Within r2SCAN, Ti$_{13}$S$_{24}$ (113) [P-1, #2] (terminated by TiS$_2$ (out of Ti$_7$S$_{12}$), with Ti$_5$S$_9$ (out of Ti$_6$S$_{12}$) and Ti$_7$S$_{12}$ beneath) is found to have a work function of 5.09 eV.

CoRh$_4$Ga$_3$ (010) [Pmmm, #47] (Rh$_2$Ga$_2$-terminated, with CoRh$_2$Ga beneath) was studied in r2SCAN, where its work function equals 4.79 eV.

Within r2SCAN, Chevrel-phase YMo$_6$Se$_8$ (01-12) (Se-terminated, with half a plane of Se and Mo beneath) is found to have a work function of 5.09 eV.

Within r2SCAN, Rh$_5$Ge$_3$ (110) [Pbam, #55] (Ge-terminated, with Rh beneath) is found to have a work function of 4.58 eV.

Au$_3$Sn$_2$Sb$_2$ (20-1) [C2/m, #12] (terminated by half a plane of Au, with AuSb beneath) was studied in r²SCAN+rVV10, where its work function equals 4.55 eV.

The (001) surface of La3Ni4P4O2 [I4/mmm] (ending in half a plane of O over La) was studied in r2SCAN, where its work function equals 5.00 eV.

BaNiCo$_3$O$_8$ (01-12) [R-3m, #166] (terminated by 2 O, with 2 Co beneath) was studied in r2SCAN, where its work function equals 5.95 eV.

Within r²SCAN+rVV10, Hg$_4$ZnTe$_5$ (01-12) [R3m, #160] (terminated by half a plane of Hg, with Te and Zn beneath) is found to have a work function of 4.21 eV.

Within r2SCAN, the (0001) surface of Zr6TiBi2 [P-62m] (ending in Zr3Ti over Zr3Bi2) is found to have a work function of 3.16 eV.

BaSr$_2$Ca (111) [Fm-3m, #225] (Ba-terminated, with Sr beneath) was studied in r2SCAN, where its work function equals 2.26 eV.

Within r2SCAN, Ca$_3$Ag$_2$Al$_7$ (01-12) [R-3m, #166] (AgAl$_2$-terminated, with Ca beneath) is found to have a work function of 3.59 eV.

MnB$_4$ (010) [Pnnm, #58] (B-terminated, with B and Mn beneath) was studied in r2SCAN, where its work function equals 5.20 eV.

Rh$_4$In$_3$Ga (100) [P4/mmm, #123] (terminated by half a plane of Rh, with In$_3$Ga beneath) was studied in r2SCAN, where its work function equals 3.98 eV.

Mg$_2$Rh$_5$GeB$_2$ (100) [P4/mbm, #127] (B-terminated, with Rh beneath) was studied in r2SCAN, where its work function equals 5.07 eV.

The (103) surface of ThCr2Si2-type PrNi2As2 [I4/mmm] (ending in Ni over As) was studied in r2SCAN, where its work function equals 3.91 eV.

SrZn$_2$Ge$_2$ (001) [I4/mmm, #139] (terminated by half a plane of Sr, with Ge beneath) was studied in r2SCAN, where its work function equals 2.95 eV.

Y$_2$IrPtSi$_4$ (011) [Amm2, #38] (Y-terminated, with Si and Pt beneath) was studied in r2SCAN, where its work function equals 3.37 eV.

Hf$_5$Al$_3$N (0001) [P6$_3$/mcm, #193] (Hf$_3$Al$_3$-terminated, with Hf$_2$N beneath) was studied in r2SCAN, where its work function equals 4.51 eV.

51R-SiC (10-11) [R3m, #160] (SiC-terminated, with SiC, SiC, SiC and Si$_9$C$_9$ beneath) was studied in r2SCAN, where its work function equals 4.89 eV. When SiC (4H, P63mc) is measured, the work function is 4.5 eV.

Within r2SCAN, the (001) surface of Ti8PdZn3 [P4/mmm] (ending in Zn over Ti, Ti and Pd) is found to have a work function of 3.90 eV.

Within r2SCAN, Ba$_4$Ag$_3$Ga (001) [Pmm2, #25] (Ba-terminated, with Ga beneath) is found to have a work function of 2.07 eV.

Within r2SCAN, the (010) surface of YCo2RhSi2 [Imma] (ending in Si over 2 Co) is found to have a work function of 4.77 eV.

La$_{10}$Si$_8$O$_3$ (11-20) [P6/mmm, #191] (terminated by 2 La, with La$_2$O$_2$ beneath) was studied in r2SCAN, where its work function equals 2.84 eV.

Within r2SCAN, the (20-1) surface of TaNb4Se2S2 [C2/m] (ending in NbS over Se) is found to have a work function of 3.65 eV.

The (001) surface of SrPt2Sb2 [P4/nmm] (ending in half a plane of Sr over Sb) was studied in r2SCAN, where its work function equals 2.41 eV.

Within r2SCAN, Ti$_6$SiN$_4$ (001) [Cmcm, #63] (TiSi-terminated, with Ti beneath) is found to have a work function of 4.00 eV.

Within r²SCAN+rVV10, Ba$_5$Hf$_4$S$_{13}$ (102) [I4/mmm, #139] (BaS-terminated, with HfS$_2$ beneath) is found to have a work function of 4.03 eV.

The (110) surface of Cu$_3$O$_2$(AsF$_6$) [C2/m, #12] (terminated by half a plane of F, with 2 F beneath) was studied in r²SCAN+rVV10, where its work function equals 6.24 eV.

Within r²SCAN+rVV10, Cd$_2$Sn$_2$Sb$_3$As (100) [C2, #5] (CdSn-terminated, with SbAs beneath) is found to have a work function of 4.20 eV.

Within r2SCAN, La$_2$Pd$_3$AlSi$_4$ (001) [P-4m2, #115] (terminated by half a plane of La, with Si beneath) is found to have a work function of 2.30 eV.

Fe$_7$Pt (110) [Im-3m, #229] (terminated by 4 Fe, with Fe$_3$Pt beneath) was studied in r2SCAN, where its work function equals 4.77 eV.

The (100) surface of Ba2IrCuAl4 [Amm2] (ending in half a plane of BaCu over Al) was studied in r2SCAN, where its work function equals 2.70 eV.